Computed values

Q³ α-cristobalite SiO₂(101) surface (4.9 SiOH nm⁻²), loss peak (mostly the O-H stretch of OH bonded to Si) in the infrared difference spectrum (after less before, reacting groups only, field normal to the surface, 20 cm-1 line width) of the step O-SiMe3* + MgCp2 → O-Mg(C5H5)* + Si(C5H5)Me3 (earlier: SiMe3(NMe2) binds at O-H and loses NMe2 as HNMe2), cell covering 1.6 square nanometres by r²SCAN+rVV10 (remark: such values missed their lab check in r2SCAN+rVV10; the product may have lower forms) → harmonic wavenumber 3783 cm-1